formula	symmetry	case	functional	remark	result
the aqueous cleavage of the Ge-Si bond of Ge(OH)-Si at a corner of a ten-atom cage cut from silicon and capped with H, as on a (111) face, with Si elsewhere (a cluster model of SiGe) by HF	-	3 further explicit waters, etchant at 1 mol/L, a second alternative to the lowest path found, direct path with no adduct	r2SCAN-D4/SMD//B3LYP-D4	this method missed its lab check; rough, as a constrained structure stands in for a saddle; ωB97M-V's barriers for Ge and SiGe are far above those from measured etch rates	maximum Gibbs energy rise from the reactants or any minimum to a later transition state at 25 °C 149.2 kJ mol⁻¹
tetragonal MoSi2	I4/mmm	interstitial B diffusion	r²SCAN	not checked against measurements	[001] migration barrier ΔE_mig without zero-point vibrational energy (ZPVE) 2.41 eV; ZPE-corrected diffusion barrier along [001] 2.38 eV
aqueous reaction [WO3(OH)]⁻ + C6H6O → [WO2(C6H5O)(OH)2]⁻	-	ligand, in any protonation state: phenolate	r2SCAN-D4/SMD//B3LYP-D4 with no outer waters	not checked against measurements, and ωB97M-V/SMD's mean absolute error on binding constants is 9.3 log units	logarithm of the equilibrium constant (log_10 K) at 25 °C -3.2
monoclinic HfO2	P21/c	Sc-Cu pair (Sc_Hf–Cu_i), M_tot = 0 μ_B at q = +2, M_tot = 1 μ_B at q = +1	HSE	such energies were too low in their lab check	vertical photoluminescence energy for electron capture at charge +2 3.71 eV
gas-phase dissociation LaH(tBu)2 → LaH(tBu) + tBu	-	-	r2SCAN-D4//ωB97X-D3(BJ)	not checked against measurements	bond dissociation energy at 0 K 2.19 eV
reaction SiCl4* → SiCl3* + Cl* on Ru/Si-terminated CsCl-type RuSi(110) precovered with 12.3 O per nm²	-	A = 0.97 nm²	optB88-vdW//rev-vdW-DF2	the same calculation in rev-vdW-DF2 missed its lab check on clean surfaces' barriers; the layer has a lower arrangement that the search missed; the surface itself rearranges; counts from the reactant's rearranged layer; the search may have missed a lower arrangement of the layer; may include a further rebuilding of the surface; only an estimate, as no saddle converged; DFT didn't follow the whole path	Ea,app (from the gas-phase reactant) 1.50 eV
BPSG oxide with atomic ratios B/Si = 3/14 and P/Si = 2/14 (simulation cell Si28B6P4O75)	-	reaction B-O + HBr → B-Br + H-O of one molecule with one B-O bond, for one 1.35 Å bond taken as typical, with O (linking 1 B and 1 Si at 142°) displaced from the attacked B (3-fold coordinated by O)	r2SCAN on r2SCAN+rVV10 geometries	barely checked against measurements; the glass is a bond-switching model; probably about 0.2 eV too low, to judge by coupled cluster on molecules; the highest of 2 saddles	saddle-point energy (isolated molecule + pristine glass taken as zero) 1.87 eV; Ea (from the molecule's lowest state next to the bond) 1.62 eV
the reaction Rh(acac)3* → Rh(CH3C(O)CHC(CH2)O)(acac)2* + H* on Rh(111) precovered with 3.2 C2H5 per nm²	-	1.57 nm² cell, acac: acetylacetonate	harmonic transition-state theory on r2SCAN+rVV10//rev-vdW-DF2	the same calculation in rev-vdW-DF2 missed its lab check on clean surfaces' barriers; any barrier to entering the layer is left out; the slab's lower magnetic state isn't used; may be too fast, as any rise to the separated fragments isn't counted	base-10 logarithm of the reaction probability per incident gas molecule at 300 °C, if not blocked by the layer 0.0
a-GaZnO (Ga:Zn = 5:1)	-	H atom (neighbours Ga at 1.66 Å (which has 4 O), Ga at 1.87 Å (4 O); nearest O at 2.24 and 2.35 Å) at interstitial H (charge -1; as H on metal; nearest metals Ga at 1.7 Å, Ga at 1.9 Å, Ga at 2.7 Å, Ga at 3.3 Å and Ga at 3.4 Å)	HSE06 on r2SCAN geometries	such values missed their lab check, which had only other elements; a learned potential made the glass; usually not the lowest form at this charge	quadrupolar coupling C_Q(²H) 0.049 MHz; EFG asymmetry parameter η 0.66
hydroxyl-terminated wurtzite ZnO(0001) with bridging OH at a surface density of 5.6 nm⁻²	-	surface Zn atom (bonded to 4 O; 1.3 Å below the adsorbate-free surface's top heavy atom; one of 4 alike) beside intact adsorbed SiF4, coverage = 0.92/nm2	r2SCAN ΔSCF on r2SCAN+rVV10 geometries	its lab check passed, but had no case like this; the slab has an unscreened polarization field; the slab's own field lowers the top's lines by roughly 0.2 eV against the substrate's; its calibration, in a metal, may not carry over; a bond of the surface opens	EB(Zn 2p3/2) (adsorbate-free surface E_vac = 0, calibrated to one experimental line) 1024.45 eV
ligand-exchange reaction (COD)Pt(CH3)2 + SiH2I2 → (COD)Pt(CH3)I + SiH2ICH3 in the gas phase	-	cod: 1,5-cyclooctadiene	r2SCAN-D4//ωB97X-D3(BJ)	not checked against measurements; part of the path wasn't followed, so the barrier may be higher	enthalpy of the singlet transition state for step 2 of 2 relative to the separated reactants at 298 K 86.2 kJ mol⁻¹
amorphous In-Zn oxide (In:Zn = 1:2)	-	O atom (bonded to 2 In and 2 Zn at 1.90 to 2.43 Å), defect-free, quenched sample 3	r²SCAN	such values missed their lab check; a learned potential made the glass	oxygen-17 quadrupolar coupling C_Q -1.48 MHz; EFG asymmetry parameter η 0.58
gas-phase dissociative electron attachment e⁻ + YEt2(OH) → YEt(OH)⁻ + C2H5	-	-	CCSD(T)//ωB97X-D3(BJ)	not checked against measurements	thermochemical reaction threshold ΔE(0 K) 1.68 eV
the reaction Ru(CH2CHCHCH2)(CO)3* → Ru(CH2CHCHCH2)(CO)2* + CO* on Ru(0001) precovered with 1.9 CH2CHCHCH2 per nm²	-	1.59 nm² cell	RPBE//rev-vdW-DF2	-	Ea,app (from the gas-phase reactant) -0.84 eV; ETS(covered) − ETS(clean), both relative to the gas phase 0.09 eV
TiN(111), with a full layer of NH in the places of the next N	-	reaction N-TiCl3* + N2H4 → N-TiCl2(NHNH2)* + HCl (co-reactant's ligand exchange; following N-H* + TiCl4 → N-TiCl3* + HCl; the grafted Ti is bonded to one N and two NH of the surface), 0.93 nm² cell	r2SCAN+rVV10	-	Ti-N bond length of the newly formed bond in the product 1.92 Å; H-N bond length of the newly formed bond in the product 1.02 Å
(O2)_i in amorphous In–Ga–Zn–O (In:Ga:Zn = 1:3:2)	-	void-adjacent site where it sits as triplet O2 in charge state 0, neither O bonded to a metal, EF at the CBM, relative to O2 gas	DD-PBE0	a learned potential made the glass; not checked against measurements, and a related check on crystals missed; without dispersion; one site in one model	formation energy in charge state -1 -0.45 eV
the product complex of the gas-phase silylation Cu(dmap)2 + Si2H6 → Cu(SiH3)(dmap) + SiH3OCH(CH2N(CH3)2)(CH3)	-	doublet; dmap: 1-dimethylamino-2-propoxide	ωB97X-D3(BJ)	-	Cu–N distance (bond broken in the reaction) 2.17 Å; Cu-N Mayer bond order (bond broken by the reaction) 0.35; length of the silicon–silicon bond that breaks during the reaction 3.96 Å; MBO(Si–Si), bond broken by the reaction 0.02; distance between the Cu and Si atoms that become bonded in the reaction 2.35 Å; Mayer bond index of the Cu-Si bond that the reaction creates 0.90
wurtzite AlN	P63mc	Ca on Al's site next to interstitial H, charge 0, Cs symmetry, local vibrational mode: the 2nd highest of 3, a bend or wag of H across its bond to N	HSE06 at r2SCAN's lattice	-	harmonic wavenumber 1058 1/cm
ordered Hf0.5Zr0.5O2	Pc	Al-W pair (Al_Hf–W_Hf), polar orthorhombic phase, Hf and Zr in alternate (001) planes, charge -2, spin 3/2, about C1 symmetry, nucleus: Al with 6 O at 1.87 to 2.12 Å, part of the defect, 3.71 Å from the atom with the most spin	r2SCAN on HSE06 geometries	-	e²qQ/h of ²⁷Al -6.96 MHz; ∫(ρ↑ − ρ↓) dV over the atom's Voronoi cell 0.002 electrons
GaN	-	Be-vacancy pair (Be_Ga–Vac_N), M_tot = 1 μ_B at q = +1, M_tot = 0 μ_B at q = 0	HISS	one charge is never the lowest (negative U); such values missed their lab check	structural relaxation energy of the q = +1 state from the atomic positions of the q = 0 state 1.01 eV; Huang–Rhys factor in charge state +1, starting from the geometry of charge state 0 40; ħω_eff, charge state q = +1, along the +1/0 configuration coordinate 23 meV; structural relaxation energy of the q = 0 state from the atomic positions of the q = +1 state 1.08 eV; Huang–Rhys factor in charge state 0, starting from the geometry of charge state +1 38; ħω_eff, charge state q = 0, along the +1/0 configuration coordinate 25 meV
surface reaction N2H4(ads) → 2 NH2(ads) on Mo(110) with PF3 preadsorbed at a coverage of 3.6 nm⁻²	-	A = 1.12 nm²	RPBE//rev-vdW-DF2	not checked against measurements	reaction energy E_rxn, non-interacting separate adsorbates -2.58 eV
amorphous InGaZnO_x (In/Ga/Zn molar ratio 5/1/3)	-	O atom (bonded to 2 In and 2 Zn; 2.55 Å from the defect) (the lower in coupling of 2 such) at an O vacancy with one H 3.0 Å away (charge -1; as H on metal; the missing O was bonded to 1 Ga and 2 Zn; the metals nearest to the vacant site are Ga at 1.6 Å, Zn at 1.7 Å, Zn at 2.0 Å, Zn at 3.0 Å and Zn at 3.2 Å)	LAK on r2SCAN geometries	such values missed their lab check; a learned potential made the glass; it may ionize in a larger cell; metals trap two of the electrons, and in HSE06 such forms are almost never as stable as charge +1	oxygen-17 quadrupolar coupling C_Q 1.12 MHz
bixbyite In2O3	Ia-3	substitutional Rh on the In site (Rh_In), charge +2, spin 1, on the In site with 6 O at a mean 2.18 Å, about Ci symmetry, nucleus: O with 4 In at 2.10 to 2.29 Å, 3.99 Å from the atom with the most spin, mean of 2 alike	r2SCAN on HSE06 geometries	in a test radical the isotropic part was over 25% off the all-electron value	¹⁷O A_iso -4.17 MHz; electron–nuclear dipolar coupling constant T for ¹⁷O (A∥ = A_iso + 2T) -1.79 MHz
a-Al2O3/a-In3GaZn2O8 stack	-	O atom (bonded to 1 C at 1.30 Å and 1 In at 2.22 Å with an angle of 110°; bonded to the added C; 1.4 Å into the amorphous In3GaZn2O8 from the interface) at C on O's site with added H (charge +7; 0.6 Å into the amorphous In3GaZn2O8 from the interface) in a stack	HSE06 ΔSCF	atoms' shifts narrowly missed their lab check; one small model of the interface; includes a wider rearrangement of the stack; an unsure alignment; atoms move off their sites	ΔBE(O 1s) vs. the interior mean of defect-free amorphous In3GaZn2O8 2.62 eV
bare (111)-oriented aluminum surface	-	C atom (in CO; bonded to O, and to Al of the surface) of the adsorbed product of the step W(CO)6 → W(CO)5* + CO*, coverage = 0.91/nm2	RPBE ΔSCF on r2SCAN+rVV10 geometries	its lab check passed, but had no case like this; the product may have lower forms	C 1s binding energy (referenced to the Fermi level, calibrated to one measured line) 285.63 eV
Hf0.5Zr0.5O2 (polar orthorhombic, No. 29) doped with Y on 3.12% of cation sites and H on 1.56% of anion sites	-	zero stress, single Zr16Hf15YO63H SQS, homogeneous polarization switching via Pbcm, O ions crossing the cation planes	HSE06 on r2SCAN+rVV10 geometries	not checked against measurements	activation barrier for ferroelectric switching 176.8 meV per formula unit
gaseous Te(iPr)Cl	-	name: chloro(isopropyl)tellurium	G0W0@ωB97X-D3(BJ)//ωB97X-D3(BJ)	-	binding energy of occupied level 1 counted down from the HOMO, degenerate levels counted once 8.1 eV
TiI4 adsorbed on Al-terminated γ-TiAl(110) precovered with 6.6 C2H5 per nm²	-	A = 1.37 nm²	optB88-vdW//rev-vdW-DF2	the same calculation in rev-vdW-DF2 missed its lab check on clean surfaces; the surface itself rearranges; the program warned about an electronic state; may include a further rebuilding of the surface	Ead (negative = bound) -0.87 eV
InP	F-43m	ordered substitutional alloy with Si occupying 1/8 of the In sites, F-43m In7SiP8 cell, zero net charge, (111)[11-2] shear deformation with all other strains free to relax	r²SCAN	-	deformation energy (21% strain in shear) 47.3 meV/atom; deformation energy (24.5% strain in shear) 63.6 meV/atom; deformation energy (28% strain in shear) 81.7 meV/atom; deformation energy (31.5% strain in shear) 101.3 meV/atom; deformation energy (35% strain in shear) 121.5 meV/atom; deformation energy (37.1% strain in shear) 133.9 meV/atom
second transition state in the aqueous cleavage of the Si-O bond of SiF-O at a corner of the prism Si6O9, on the edge between its two triangles, whose other corners bear H (a cluster model of SiO2) by OH⁻	-	3 further explicit waters, etchant at 1 mol/L, associative path; at this point: Si-O breaks	ωB97M-V/SMD//B3LYP-D4	-	Wiberg bond index of the Si–O bond to the leaving group 0.19; IAO partial charge of the central Si 1.94 e; leaving-oxygen IAO charge -1.03 e
the aqueous cleavage of the Si-H bond of Si(SiH3)(OH)2-H (a cluster model of silicon) by water (helped by NH3)	-	3 further explicit waters, etchant at 1 mol/L, associative path	DLPNO-CCSD(T)/CBS//B3LYP-D4 plus ωB97M-V/SMD solvation	this method missed its lab check	maximum Gibbs energy rise from the reactants or any minimum to a later transition state at 25 °C 81.4 kJ mol⁻¹; common logarithm of the transition-state theory (TST) rate per bond per second in 1 molar etchant at 25 °C -1.5
cubic GaSb	F-43m	tensile loading in the [111] direction, uniaxial stress state	RPBE	the same calculation in r2SCAN missed its lab check; in r2SCAN an instability sets in before the peak	ideal tensile strength (ITS, first local maximum in true stress) 7.19 GPa